4H-SiC [P63mc], P on C's site next to interstitial C, on the hexagonal site of C, net spin 0 μB at charge +3 and 1 μB at charge +2, in a metastable form at charge +2 by HISS (remark: it has rearranged away from the named sites; the pair isn't bound at some charges; such barriers missed their lab check, and real ones can be far lower) → Marcus barrier height for electron trapping at the defect with charge +3 0.23 eV, classical barrier to hole trapping by the defect in charge state +2, from configuration-coordinate curves 0.45 eV, nonradiative hole capture barrier in the Marcus approximation, charge state +2 before capture 0.50 eV
non-crystalline In–Ga–Zn oxide with [In]:[Ga]:[Zn] = 1:1:2, O atom (bonded to 2 In and 1 Ga; 3.13 Å from the defect) at an O vacancy with one H 2.4 Å away (charge -1; as H on metal; the missing O was bonded to 1 In, 1 Ga and 2 Zn; the metals nearest to the vacant site are Zn at 1.5 Å, Zn at 1.6 Å, In at 2.0 Å, Ga at 3.0 Å and Ga at 3.6 Å) by r2SCAN meta-GGA (remark: such values missed their lab check; a learned potential made the glass; it may ionize in a larger cell; metals trap two of the electrons, and in HSE06 such forms are almost never as stable as charge +1; includes a lasting rearrangement of the glass) → ¹⁷O quadrupole coupling constant (C_Q) 4.80 MHz, quadrupolar asymmetry parameter ηQ 0.72
H-terminated Si(111) (one H per top-layer Si atom), Ta atom (bonded to 5 F and H) of intact adsorbed TaF5, coverage 0.87 × 10¹⁴ cm⁻² by PBEsol ΔSCF on r2SCAN+rVV10 geometries (remark: its lab check passed, but had no case like this; its calibration, in a metal, may not carry over; less sure, as electrons probably drifted into a level that the hole pulls down; less sure for a transition metal in a compound) → Ta 4f7/2 binding energy (referenced to the vacuum level of the adsorbate-free surface, calibrated to one measured line) 32.64 eV
InGaZnO4 (amorphous, surface OH: 6.9 nm⁻²), band of the O-H stretch of OH bonded to Hf and In (one mode per cell) at the reacting site after the step O-HfCl3* + H2O → O-HfCl2(OH)* + HCl (earlier: HfCl4 binds at O-H and loses Cl as HCl), in-plane cell area of 1.2 nm² by rev-vdW-DF2 (remark: one small patch, and a learned potential made the glass; other bonds also changed, which the equation doesn't show; the product may have lower forms) → average length of the bonds undergoing the stretching vibration 0.975 Å